- m-HfO₂, W_{Hf}-V_{Hf} associate, charge -1, spin 1/2, about C1 symmetry, nucleus: O with 3 Hf at 2.05 to 2.15 Å, 2.57 Å from the atom with the most spin: PBEsol on HSE06 geometries (remark: this charge is never the stable one) ¹⁷O Fermi contact term -9.57 MHz, anisotropic ¹⁷O hyperfine coupling constant b (A∥ = a + 2b) -18.2 MHz, ¹⁷O NQCC -1.56 MHz, spin density integrated over the atom's Voronoi cell 0.115 electrons
- corundum (Al₂O₃), Y_{Al}-Oᵢ associate, charge -1, spin 1/2, about C1 symmetry, nucleus: O with 2 Al at 1.85 Å, 1 O at 1.86 Å and 1 Y at 2.18 Å, part of the defect, 1.86 Å from the atom with the most spin: PBEsol on HSE06 geometries (remark: this charge is never the stable one) ¹⁷O Fermi contact term -83.6 MHz, anisotropic ¹⁷O hyperfine coupling constant b (A∥ = a + 2b) -71.0 MHz, ¹⁷O NQCC -5.18 MHz, spin density integrated over the atom's Voronoi cell 0.414 electrons
- ordered Hf₀.₅Zr₀.₅O₂ (space group Pc, #7), Ga_{Hf}-N_{O} associate, polar orthorhombic phase, Hf and Zr in alternate (001) planes, charge -1, spin 1/2, on the O site with 2 Hf and 1 Zr at a mean 2.11 Å, about C1 symmetry, nucleus: O with 2 Zr at 2.05 to 2.15 Å and 1 Hf at 2.13 Å, 2.86 Å from the atom with the most spin: r2SCAN on HSE06 geometries (remark: this charge is never the stable one; in a test radical the isotropic part was over 25% off the all-electron value) ¹⁷O Fermi contact term -9.42 MHz, anisotropic ¹⁷O hyperfine coupling constant b (A∥ = a + 2b) -3.89 MHz
- monoclinic ZrO2 (space group P21/c), Ta on Zr's site next to Y on Zr's site, charge +1, spin 1/2, about C1 symmetry, nucleus: O with 3 Zr at 2.06 to 2.16 Å, 2.69 Å from the atom with the most spin: DD-PBE0 on HSE06 geometries ¹⁷O Fermi contact term -2.61 MHz, anisotropic ¹⁷O hyperfine coupling constant b (A∥ = a + 2b) -5.20 MHz, ¹⁷O NQCC -0.51 MHz, spin density integrated over the atom's Voronoi cell 0.028 electrons
- β-Ga2O3 (space group C2/m), Ir on Ga's site, charge +1, spin 1/2, on the Ga site with 6 O at a mean 2.00 Å, about Cs symmetry, nucleus: O with 2 Ga at 1.86 to 1.98 Å and 1 Ir at 1.99 Å, 1.99 Å from the atom with the most spin, mean of 2 alike: HSE ¹⁷O Fermi contact term -5.76 MHz, anisotropic ¹⁷O hyperfine coupling constant b (A∥ = a + 2b) -7.31 MHz, ¹⁷O NQCC 6.11 MHz, quadrupole asymmetry parameter 0.69, spin density integrated over the atom's Voronoi cell 0.038 electrons, s-projected spin magnetization within the atom's PAW sphere 0.001 electrons
- MgO (space group Fm-3m, #225), F_{O}-F_{O} associate, charge +1, spin 1/2, about D2h symmetry, nucleus: O with 6 Mg at 2.09 to 2.14 Å, 2.09 Å from the atom with the most spin, mean of 4 alike: HSE (remark: this charge is never the stable one) ¹⁷O Fermi contact term -81.5 MHz, anisotropic ¹⁷O hyperfine coupling constant b (A∥ = a + 2b) -2.86 MHz, spin density integrated over the atom's Voronoi cell 0.034 electrons, s-projected spin magnetization within the atom's PAW sphere 0.009 electrons, p-projected spin magnetization within the atom's PAW sphere 0.012 electrons